Simulation summary

## a-SiO₂ (4.1 OH/nm²), band of the bend of OH bonded to Si (mixed with the motion of the slab's own bonds; Si-O stretch of OH bonded to Si; the 2nd highest in wavenumber of 3 such; one mode per cell) at the reacting site after the step O-H* + SiMe3Cl → O-SiMe3* + HCl, 1.5 nm² cell
rev-vdW-DF2 results
remark: not checked against measurements; one small patch, and a learned potential made the glass; the product may have lower forms
absolute IR intensity A per cell (E-field perpendicular to the surface): 0.8 km/mol

## Si(110) surface with all other sites capped by H, band of the umbrella of SiH3 bonded to Si (one mode per cell) at the reacting site after the step SiH4(g) → SiH3* + H* (at two bonded surface atoms (bare Si and bare Si)), 1.3 nm² cell
PBEsol results
remark: not checked against measurements; the product may have lower forms
absolute IR intensity A per cell (E-field perpendicular to the surface): 79 km/mol